{"formula": "gaseous MoF4", "case": "name: molybdenum tetrafluoride", "xc": "ωB97M-V//ωB97X-D3(BJ)", "weight of Mo-centered 4d orbitals in the vertical-ionization hole orbital [%]": 66, "weight of F-centered 2p orbitals in the vertical-ionization hole orbital [%]": 28, "residual weight of the vertically ionized orbital after projecting out the occupied free-atom shells [%]": 6, "root-mean-square (RMS) radius of the orbital from which the electron is removed in vertical ionization [angstrom]": 1.3}
{"formula": "a-InGaZnO (In:Ga:Zn = 1:1:2)", "case": "O atom (bonded to 2 Ga and 1 Zn; 2.77 Å from the defect) at interstitial H (charge -1; as H on metal; nearest metals Zn at 1.7 Å, In at 1.9 Å, Zn at 2.7 Å, Ga at 2.9 Å and Zn at 3.4 Å)", "xc": "DFT (r2SCAN)", "remark": "not checked against measurements; a learned potential made the glass; usually not the lowest form at this charge; includes a lasting rearrangement of the glass; without the cell's charged background, about 0.2 eV higher per unit of positive charge; with the core hole its sign may differ", "initial-state O 1s core-level shift (CLS) from the mean O binding energy in the defect-free film [eV]": 0.40, "O 1s binding energy shift in the initial-state approximation, relative to the same atom without the defect [eV]": 0.02}
{"formula": "hydroxylated α-Al2O3(0001), with 15.3 bridging OH per nm²", "case": "C atom (in C12H27HfO3; bonded to 3 H and C; one of 9 alike) of the adsorbed product of the step O-H* + Hf(OtBu)4 → O-Hf(OtBu)3* + tBuOH, coverage 0.73 per nm²", "xc": "PBEsol ΔSCF on r2SCAN+rVV10 geometries", "remark": "its lab check passed, but had no case like this; the product may have lower forms", "E_B(C 1s) (adsorbate-free surface E_vac = 0, calibrated to one experimental line) [eV]": 288.73}
{"formula": "Pt", "sg": "Fm-3m, cubic", "case": "H interstitial (H_i), another low site, H next to 3 Pt, 1.71 Å from the nearest ideal Pt site", "xc": "DFT (r2SCAN)", "remark": "not checked against measurements; run without spin, though r2SCAN would give the crystal moments", "ZPE-uncorrected site energy measured from the r2SCAN-preferred hydrogen site (4-fold coordinated by platinum) [eV]": 0.09}
{"formula": "CuAu-ordered Ga0.5Al0.5As", "case": "Mo replacing Al (Mo_Al), an ordered alloy", "xc": "DFT (r2SCAN)", "remark": "this charge state isn't settled", "d_NN(Mo–As) at q = 0 [angstrom]": 2.46, "off-centre displacement of the Mo atom at charge 0 [angstrom]": 0.03}
{"formula": "HBr adsorbed on hydroxylated wurtzite ZnO(0001), with 5.6 bridging OH per nm²", "case": "coverage 0.92 per nm², intact", "xc": "r2SCAN+rVV10", "remark": "the slab has an unscreened polarization field; at best metastable, as a reacted form is lower in r2SCAN+rVV10; a bond of the surface opens", "net QTAIM charge of the adsorbate [e]": -0.01, "vacuum-level change caused by the adsorbate [eV]": 0.28}
{"formula": "isolated neutral He–Co atom pair", "case": "lowest electronic state found, relative to the separate atoms", "xc": "scalar-relativistic ωB97M-V", "remark": "not checked against measurements", "interatomic potential energy U(r) at r = 0.05 Å [eV]": 10723.6, "interatomic potential energy U(r) at r = 0.07 Å [eV]": 6760.8, "interatomic potential energy U(r) at r = 0.1 Å [eV]": 3985.5, "interatomic potential energy U(r) at r = 0.125 Å [eV]": 2802.5, "interatomic potential energy U(r) at r = 0.15 Å [eV]": 2068.0, "interatomic potential energy U(r) at r = 0.2 Å [eV]": 1218.6}
{"formula": "amorphous In2O3", "case": "O atom (neighbours In at 2.08 Å (which has 5 O), In at 2.13 Å (5 O), In at 2.38 Å (6 O), In at 2.64 Å (6 O); 3.89 Å from the defect) at an O vacancy (charge 0; the missing O was bonded to 4 In; nearest metals In at 1.8 Å, In at 2.2 Å, In at 2.9 Å, In at 3.0 Å and In at 3.1 Å)", "xc": "LAK with a full core hole on r2SCAN geometries", "remark": "such values missed their lab check; a learned potential made the glass; it may ionize in a larger cell; includes a lasting rearrangement of the glass", "O K-edge absorption onset shift relative to the same atom without the defect [eV]": 0.22, "ΔE_centroid (O K-edge XAS, relative to the same atom without the defect) [eV]": 0.07}
{"formula": "the gas-phase dissociation CHF2O⁺ (rearranged) → COF2 + H⁺", "case": "parent molecule: difluoromethoxy radical", "xc": "ωB97M-V//ωB97X-D3(BJ)", "remark": "not checked against measurements", "energy change on dissociation at 0 K [eV]": 6.35}
{"formula": "(O2)_i in amorphous In–Ga–Zn–O (In:Ga:Zn = 1:4:1)", "case": "at a site beside a void where it rests at charge 0 as a triplet O2 molecule, with O bonded to no metal, and O bonded to no metal", "xc": "HSE06 (relaxed in HSE06)", "remark": "a learned potential made the glass; not checked against measurements, and a related check on crystals missed; one site in one model", "(0/2−) transition level below the conduction band [eV]": 0.74, "(0/−) acceptor level below the conduction band [eV]": 0.74, "(−/2−) double acceptor level below the conduction band [eV]": 0.74}
{"formula": "the reaction IrCl* → Ir* + Cl* on Ir(111) precovered with 5.8 I per nm²", "case": "1.03 nm² cell", "xc": "rev-vdW-DF2", "iridium-chlorine distance in the activated complex (bond being broken) [angstrom]": 2.77, "transition-state imaginary-mode wavenumber with immobile slab atoms, sign dropped [cm⁻¹]": 72, "total net Bader charge of the adsorbed species in the TS geometry [e]": -0.38, "ZPE correction to the forward barrier [eV]": -0.01}
{"formula": "monoclinic HfO2", "case": "Au interstitial (Au_i), net spin 0 μB at charge +1 and 1 μB at charge 0", "xc": "HISS", "remark": "one charge is never the lowest (negative U); from an extrapolated curve; such barriers missed their lab check, and real ones can be far lower", "classical electron capture barrier at charge +1 from the configuration coordinate diagram [eV]": 0.04}
{"formula": "a-InGaZnO (In:Ga:Zn = 2:1:1)", "case": "O atom (bonded to 2 In, 1 Ga and 1 Zn at 1.91 to 2.20 Å), defect-free, quenched sample 1", "xc": "HSE06 on r2SCAN geometries", "remark": "such values missed their lab check; a learned potential made the glass; the sign means little, as η is near 1", "NQCC C_Q for ¹⁷O [MHz]": -1.20}
{"formula": "zinc-blende InP", "sg": "F-43m", "case": "Co on In's site", "xc": "DD-RSH-CAM", "remark": "this charge state isn't settled", "d_NN(Co–P) at q = -1 [angstrom]": 2.44, "off-centre displacement of the Co atom at charge -1 [angstrom]": 0.04}
{"formula": "[Si(C2H4NO2)(OH)4]⁻ + C2H5NO2 = [Si(C2H4NO2)2(OH)3]⁻ + H2O (aqueous)", "case": "ligand, in any protonation state: glycinate", "xc": "ωB97M-V/SMD//B3LYP-D4 with 12 explicit outer waters plus a DLPNO-CCSD(T) correction found without them", "remark": "not checked against measurements, and ωB97M-V/SMD's mean absolute error on binding constants is 1.8 log units", "decadic logarithm of K_eq at 25 °C": -4.7}
{"formula": "the reaction CH3F* → CH3* + F* on Si-terminated IrSi(011) (axes b < a < c)", "xc": "r2SCAN+rVV10//rev-vdW-DF2", "remark": "the same calculation in rev-vdW-DF2 missed its lab check; a structure isn't fully relaxed", "forward barrier E_a,fwd, referenced to the adsorbed reactant [eV]": 0.39, "E_TS relative to the gas-phase reactant [eV]": -0.06}
{"formula": "an O vacancy holding one H in amorphous In-Ga-Zn oxide (In:Ga:Zn = 1:3:6)", "case": "mean over sites", "xc": "hybrid DFT (HSE06)", "remark": "a learned potential made the glass; not checked against measurements", "lowest single-hop barrier from metal-bound H to hydroxyl, charge state +1 [eV]": 1.26, "min. hopping barrier (single hop), H moving among metals, charge state +1 [eV]": 1.48}
{"formula": "gas-phase ligand exchange Pt(MeCp)(CH3)3 + Zn(C2H5)2 → Pt(C2H5)(MeCp)(CH3)2 + Zn(C2H5)(CH3)", "xc": "transition-state theory with Eckart tunneling on ωB97M-V//ωB97X-D3(BJ)", "remark": "not checked against measurements; a far lower saddle may exist; another path may be far faster", "log10 of the per-collision reaction probability at 100 °C in the high-pressure limit": -31.8, "log10 of the per-collision reaction probability at 200 °C in the high-pressure limit": -26.7, "log10 of the per-collision reaction probability at 300 °C in the high-pressure limit": -23.4, "log10 of the per-collision reaction probability at 400 °C in the high-pressure limit": -21.0}
{"formula": "4H-SiC", "sg": "P63mc", "case": "interstitial N next to interstitial O, 4H polytype, charge 0, spin 1/2, about Cs symmetry, nucleus: C with 1 N at 1.35 Å, 1 O at 1.36 Å and 2 Si at 1.89 Å, 1.35 Å from the atom with the most spin", "xc": "hybrid DFT (HSE06)", "remark": "this charge is never the stable one", "principal ¹³C hyperfine coupling constant of smallest magnitude [MHz]": 31.5, "intermediate-magnitude principal value of the ¹³C hyperfine tensor [MHz]": -32.6, "largest-magnitude principal component of the carbon-13 HFC tensor [MHz]": -36.2, "core spin-polarisation contribution to the ¹³C Fermi contact term [MHz]": -22.1}
{"formula": "a shorted capacitor of wurtzite AlN (0001) between VN(001) electrodes", "case": "8 cation planes thick, rock-salt VN strained to fit the film, abrupt single-domain model", "xc": "spin-polarized r2SCAN+rVV10 on geometries relaxed without spin", "remark": "the same calculation in HSE06 missed its lab check; the electrode is strained by up to 7.3%; an electrode reconstructed; sensitive to spin", "electron Schottky barrier height with polarization pointing away from the interface [eV]": 2.17, "Schottky barrier for electrons Φ_Bn (P toward the contact) [eV]": 2.12, "Schottky barrier for holes Φ_Bp (P away from the contact) [eV]": 2.77, "hole Schottky barrier height with polarization pointing toward the interface [eV]": 2.81}
{"formula": "RuO⁺ + I + 2e⁻ channel in electron ionization of gaseous RuOI", "xc": "r2SCAN-D4//ωB97X-D3(BJ)", "remark": "not checked against measurements; includes a large, rough spin-orbit shift; a ground state's spin is unsure", "thermodynamic energy threshold E_thr at 0 K [eV]": 11.76}
{"formula": "Pd2Si", "sg": "P-62m", "case": "O trapped at a vacancy of Pd, the lowest of the inequivalent Pd sites, O next to 2 Si, including the vacancy's formation, O taken from O2 gas, removed Pd referred to the pure element", "xc": "PBEsol on rescaled r2SCAN geometries", "remark": "not checked against measurements; the whole cell distorts, so it may depend much on the cell's size", "solution energy without ZPE correction [eV]": 0.45, "ΔE_sol (with r2SCAN ZPE correction) [eV]": 0.48}
{"formula": "MoN", "sg": "Pnma, orthorhombic", "case": "Ru replacing N (Ru_N), rich limits set by the pure elements or spontaneous vacancies, ignoring other compounds", "xc": "RPBE on r2SCAN geometries", "remark": "not checked against measurements; the perfect host can distort, which makes this less sure", "heat of solution of bulk ruthenium at the Mo-rich limit [eV]": 5.59, "heat of solution of bulk ruthenium at the N-rich limit [eV]": 6.03}
{"formula": "Al0.75Sc0.25N in the flat-layer P6_3/mmc-type hexagonal structure (planarity imposed), 8.33% of cation sites occupied by Y", "case": "clamped to the wurtzite phase's (0001) plane at +3% biaxial strain, one quasi-random Al32Sc12Y4N48 cell", "xc": "HSE06 on r2SCAN+rVV10 geometries", "remark": "not checked against measurements", "ΔE_v (E_v minus that of the wurtzite film, anion-referenced) [eV]": 0.89, "bottom of the conduction band relative to that in the wurtzite film after aligning at the anion sites [eV]": -0.39}
{"formula": "a-InGaZnO4 (low density, 5.53 g/cc)", "case": "In atom (neighbours O at 2.08, 2.12, 2.16, 2.17, 2.27 and 2.58 Å; nearest metal Ga at 2.99 Å; 4.58 Å from the defect) at an O vacancy holding one H (charge 0; as H on metal; the missing O was bonded to 1 In, 1 Ga and 1 Zn; nearest metals Zn at 1.8 Å, In at 2.4 Å, Ga at 2.8 Å, In at 3.2 Å and Zn at 3.4 Å)", "xc": "DFT (r2SCAN)", "remark": "not checked against measurements; a learned potential made the glass; it may ionize in a larger cell; this method's Ga and In couplings were 30 to 70% too small in two measured radicals; the isotropic part lacks core polarization; this form is never the stable one in HSE06", "¹¹⁵In isotropic hyperfine coupling constant [MHz]": 82.6, "A_min(¹¹⁵In) (hyperfine principal value of smallest magnitude) [MHz]": 81.6, "middle eigenvalue of the In-115 hyperfine matrix (ordered by magnitude) [MHz]": 81.9, "¹¹⁵In HFCC (largest-magnitude principal component) [MHz]": 84.4}
{"formula": "reaction SiOH(a) → OH(a) + Si(a) on Mo5Si3(110) (Si termination)", "xc": "harmonic transition-state theory on rev-vdW-DF2", "remark": "this method missed its lab check on barriers", "log10 k_fwd (s⁻¹) at 200 °C": 1.5, "log10 k_fwd (s⁻¹) at 300 °C": 3.5, "log10 k_fwd (s⁻¹) at 400 °C": 4.8, "base-10 logarithm of the per-site reverse rate constant in s⁻¹ at 300 °C and unit coverages": 7.4}
{"formula": "amorphous In-Ga-O with In:Ga = 3:1", "case": "Ga atom (neighbours O at 1.79, 1.82 and 1.83 Å; H at 1.67 Å; nearest metal Ga at 3.06 Å; 1.67 Å from the defect) at an O vacancy holding one H (charge -1; as H on metal; the missing O was bonded to 2 In and 2 Ga; nearest metals Ga at 2.0 Å, In at 2.2 Å, In at 2.4 Å, Ga at 2.5 Å and Ga at 3.3 Å)", "xc": "LAK on r2SCAN geometries", "remark": "such values missed their lab check; a learned potential made the glass; it may ionize in a larger cell; metals trap two of the electrons, and in HSE06 such forms are almost never as stable as charge +1; includes a lasting rearrangement of the glass; the sign means little, as η is near 1", "C_Q(⁷¹Ga) [MHz]": -17.2, "asymmetry parameter of the nuclear quadrupole interaction": 0.99}
{"formula": "ordered Sc0.125Al0.875N", "sg": "Cm, monoclinic", "case": "Mo replacing Al (Mo_Al), an ordered alloy, on the 2a site with 4 N neighbours at a mean 1.91 Å", "xc": "DD-RSH-CAM", "emission bandwidth at room temperature for electron capture by a center of charge +2 [eV]": 0.66}
{"formula": "otherwise clean Si0.5Ge0.5(001)-2×1 with its in-plane lattice constant fixed to that of Si (strain −2.0%)", "case": "reaction SiH2CH3* → SiH2* + CH3* (decomposition of an adsorbed fragment; the group's CH3 moves to a surface Si atom that is three or more bonds from its site, and its Si atom bonds to a surface Ge atom that is two bonds from its site) at the two atoms of one dimer (Si-SiH2CH3 and Si-H), 2.36 nm² cell", "xc": "transition-state theory on HSE06-D3(BJ)//r2SCAN+rVV10", "remark": "r2SCAN+rVV10 missed its lab check on barriers; a state with two lone dangling bonds may have a lower, spin-polarized form; one random arrangement of the alloy", "log k (base 10, s⁻¹) relative to the beginning of the reaction pathway, T = 400 °C": 2.6, "log k (base 10, s⁻¹) relative to the beginning of the reaction pathway, T = 600 °C": 4.8, "log k (base 10, s⁻¹) relative to the beginning of the reaction pathway, T = 800 °C": 6.2, "log k (base 10, s⁻¹) relative to the beginning of the reaction pathway, T = 1000 °C": 7.1}
{"formula": "gas-phase reaction Sb(OMe)3 + H2O → Sb(OH)(OMe)2 + MeOH", "xc": "transition-state theory on ωB97M(2)//PBE0-D3(BJ)", "remark": "not checked against measurements; the barrier from the reactants' complex may be much higher", "log10 of the pseudo-first-order rate constant in s⁻¹ at 100 Pa of co-reactant and 200 °C": -2.8, "log10 of the pseudo-first-order rate constant in s⁻¹ at 100 Pa of co-reactant and 300 °C": -2.0, "log10 of the pseudo-first-order rate constant in s⁻¹ at 100 Pa of co-reactant and 400 °C": -1.4}
{"formula": "Br-modified H-Si(111) (originally one H on each top Si, 5.2 Br/nm² in place of H)", "case": "recoil ejection of SiBr from the surface, kick along the outward normal to the group SiBr as a whole, which has 3 Si-Si bonds to the surface and whose Si lies 2.23 Å below the highest atom, 1.15 nm² cell at 0 K, one trajectory after a recoil of 16.42 eV", "xc": "r2SCAN molecular dynamics", "peak force opposing SiBr ejection [eV/Å]": 4.57, "Δz of SiBr at F_max [angstrom]": 1.12, "trajectory angle to the surface normal upon detachment of the silicon [°]": 5, "kinetic energy of Si parallel to the surface at the moment of escape [eV]": 0.00, "slab kinetic energy as the Si atom clears the surface [eV]": 1.26, "maximum displacement magnitude among slab atoms when the Si recoil has just cleared the surface [angstrom]": 0.17}
{"formula": "Q³ α-cristobalite SiO2(101) surface (4.9 SiOH nm⁻²)", "case": "band of the O-H stretch of OH bonded to Si (3 modes per cell) at the reacting site before the step O-H* + SiPh(OMe)3 → O-SiPh(OMe)2* + MeOH, 1.6 nm² cell", "xc": "DFT (PBEsol)", "average length of the stretching bonds [angstrom]": 0.979}